First-principles data

beta-Si3N4, Ge substitutional on N, lowest-energy structure taken separately for each charge
functional: HSE06
remark: its two charges lie on unlike sites or axes; not checked against measurements
Fermi level above EV at which the stable charge state changes between +1 and -1, for a hydrostatic volume change of -1.5%: 3.044 eV
Fermi level above EV at which the stable charge state changes between +1 and -1, for a hydrostatic volume change of +1.5%: 3.142 eV
thermodynamic transition level ε(+1/-1) relative to the valence band maximum under -2% biaxial strain in the (001) plane: 2.650 eV
thermodynamic transition level ε(+1/-1) relative to the valence band maximum under +2% biaxial strain in the (001) plane: 3.535 eV
(+1/-1) charge transition level above the VBM at -1% strain under uniaxial stress along [100], most favorable defect orientation: 2.937 eV
(+1/-1) charge transition level above the VBM at +1% strain under uniaxial stress along [100], most favorable defect orientation: 3.085 eV

rock-salt MgO, defect pair of a B substitutional on Mg and an O-site vacancy, lowest-energy structure taken separately for each charge
functional: HSE06
remark: the supercell may bias an open shell's anisotropy; not checked against measurements
Fermi level above EV at which the stable charge state changes between +3 and +2, for a hydrostatic volume change of -1.5%: 2.691 eV
Fermi level above EV at which the stable charge state changes between +3 and +2, for a hydrostatic volume change of +1.5%: 2.820 eV
thermodynamic transition level +3/+2 above the valence band edge for -2% biaxial strain on (001), in the most stable defect orientation: 2.623 eV
thermodynamic transition level +3/+2 above the valence band edge for +2% biaxial strain on (001), in the most stable defect orientation: 2.907 eV
(+3/+2) charge transition level above the VBM at -1% strain under uniaxial stress along [110], most favorable defect orientation: 2.703 eV
(+3/+2) charge transition level above the VBM at +1% strain under uniaxial stress along [110], most favorable defect orientation: 2.754 eV

wurtzite GaN, interstitial Rh, lowest-energy structure taken separately for each charge
functional: HSE06
remark: not checked against measurements
Fermi level above EV at which the stable charge state changes between 0 and -1, for a hydrostatic volume change of -1.5%: 2.602 eV
Fermi level above EV at which the stable charge state changes between 0 and -1, for a hydrostatic volume change of +1.5%: 2.541 eV
thermodynamic transition level ε(0/-1) relative to the valence band maximum under -2% biaxial strain in the (001) plane: 2.650 eV
thermodynamic transition level ε(0/-1) relative to the valence band maximum under +2% biaxial strain in the (001) plane: 2.379 eV
(0/-1) charge transition level above the VBM at -1% strain under uniaxial stress along [100], most favorable defect orientation: 2.501 eV
(0/-1) charge transition level above the VBM at +1% strain under uniaxial stress along [100], most favorable defect orientation: 2.506 eV

α-Al2O3 [R-3c], C on Al's site next to F on O's site, in its lowest form at each charge
functional: HSE06
remark: the supercell may bias an open shell's anisotropy; not checked against measurements
Fermi level above EV at which the stable charge state changes between +2 and +1, for a hydrostatic volume change of -1.5%: 4.300 eV
Fermi level above EV at which the stable charge state changes between +2 and +1, for a hydrostatic volume change of +1.5%: 4.452 eV
thermodynamic transition level ε(+2/+1) relative to the valence band maximum under -2% biaxial strain in the (001) plane: 4.105 eV
(+2/+1) charge transition level above the VBM at -1% strain under uniaxial stress along [100], most favorable defect orientation: 4.331 eV
(+2/+1) charge transition level above the VBM at +1% strain under uniaxial stress along [100], most favorable defect orientation: 4.388 eV

InGaZnO4 [P2/m], interstitial F, with its cations ordered, in its lowest form at each charge
functional: HSE06
remark: the same atoms are lower as another defect; the supercell may bias an open shell's anisotropy; not checked against measurements
Fermi level above EV at which the stable charge state changes between +1 and 0, for a hydrostatic volume change of -1.5%: 0.413 eV
Fermi level above EV at which the stable charge state changes between +1 and 0, for a hydrostatic volume change of +1.5%: 0.494 eV
thermodynamic transition level ε(+1/0) relative to the valence band maximum under -2% biaxial strain in the (001) plane: 0.486 eV
thermodynamic transition level ε(+1/0) relative to the valence band maximum under +2% biaxial strain in the (001) plane: 0.406 eV
Fermi level above EV at which the stable charge state changes between +1 and 0, at -1% strain under uniaxial stress along [100]: 0.448 eV
Fermi level above EV at which the stable charge state changes between +1 and 0, at +1% strain under uniaxial stress along [100]: 0.465 eV

sinoite (Si2N2O), Cu substitutional on Si, lowest-energy structure taken separately for each charge
functional: HSE06
remark: the supercell may bias an open shell's anisotropy; not checked against measurements
Fermi level above EV at which the stable charge state changes between -2 and -3, for a hydrostatic volume change of -1.5%: 5.635 eV
Fermi level above EV at which the stable charge state changes between -2 and -3, for a hydrostatic volume change of +1.5%: 5.548 eV
thermodynamic transition level ε(-2/-3) relative to the valence band maximum under -2% biaxial strain in the (001) plane: 5.628 eV
thermodynamic transition level ε(-2/-3) relative to the valence band maximum under +2% biaxial strain in the (001) plane: 5.506 eV
Fermi level above EV at which the stable charge state changes between -2 and -3, at -1% strain under uniaxial stress along [100]: 5.610 eV
Fermi level above EV at which the stable charge state changes between -2 and -3, at +1% strain under uniaxial stress along [100]: 5.566 eV

wurtzite AlN, defect pair of a Mg substitutional on Al and a Si substitutional on Al, lowest-energy structure taken separately for each charge
functional: HSE06
remark: not checked against measurements
Fermi level above EV at which the stable charge state changes between +1 and 0, for a hydrostatic volume change of -1.5%: 0.224 eV
Fermi level above EV at which the stable charge state changes between +1 and 0, for a hydrostatic volume change of +1.5%: 0.253 eV
thermodynamic transition level ε(+1/0) relative to the valence band maximum under -2% biaxial strain in the (001) plane: 0.278 eV
thermodynamic transition level ε(+1/0) relative to the valence band maximum under +2% biaxial strain in the (001) plane: 0.183 eV
(+1/0) charge transition level above the VBM at -1% strain under uniaxial stress along [100], most favorable defect orientation: 0.251 eV
(+1/0) charge transition level above the VBM at +1% strain under uniaxial stress along [100], most favorable defect orientation: 0.226 eV

polar orthorhombic HfO2 [Pca2_1], defect pair of a C substitutional on O and an O-site vacancy, lowest-energy structure taken separately for each charge
functional: HSE06
remark: its two charges lie on unlike sites or axes; not checked against measurements
Fermi level above EV at which the stable charge state changes between 0 and -2, for a hydrostatic volume change of -1.5%: 4.525 eV
Fermi level above EV at which the stable charge state changes between 0 and -2, for a hydrostatic volume change of +1.5%: 4.493 eV
thermodynamic transition level ε(0/-2) relative to the valence band maximum under -2% biaxial strain in the (001) plane: 4.625 eV
thermodynamic transition level ε(0/-2) relative to the valence band maximum under +2% biaxial strain in the (001) plane: 4.393 eV
Fermi level above EV at which the stable charge state changes between 0 and -2, at -1% strain under uniaxial stress along [100]: 4.550 eV
Fermi level above EV at which the stable charge state changes between 0 and -2, at +1% strain under uniaxial stress along [100]: 4.468 eV